Simulation summary

We ran r2SCAN on one impact of a neutral 5 eV Cl atom on Cl-terminated Si(100)-(2×1) (one Cl per dimer atom) (incident along the normal, aimed at a point 0.1 Å from the highest Si atom, on a line that passes 0.75 Å from Cl 1.9 Å above the top and 0.10 Å from Si at the top, slab at 0 K) (remark: not checked against measurements; one trajectory, not a mean) and found that its lasting energy change (of the relaxed slab holding the Cl and whatever left it, at rest, over the untouched slab and the free projectile) is -1.32 eV.

We ran RPBE on r²SCAN geometries on one impact of a neutral 25 eV F atom on fluorinated monoclinic HfO2(-111), with 18.3 F per nm² (incident along the normal, on a line that passes 1.14 Å from F 1.0 Å above the top and 1.30 Å from Hf 0.5 Å below the top, slab at 0 K) (remark: not checked against measurements; one trajectory, not a mean) and found that its lasting energy change (of the relaxed slab holding the F and whatever left it, at rest, over the untouched slab and the free projectile) is -0.62 eV.